Calculated properties

formula & case & functional & remark & F$_{net}$ on the projectile [eV/Å] & distance from the impinging particle to its closest magnesium neighbor [Å] & projectile depth below the topmost host atom (negative if above) [Å] \\
\hline
bare MgO(100) & one impact of a neutral 25 eV Ar atom, incident along the normal, aimed at a point 0.1 Å from the highest Mg atom, on a line that passes 0.10 Å from Mg at the top and 0.09 Å from O 2.1 Å below the top, slab at 0 K, at the moment of the greatest force on the projectile & r2SCAN molecular dynamics & one trajectory, not a mean & 43.4 & 1.51 & -1.32 \\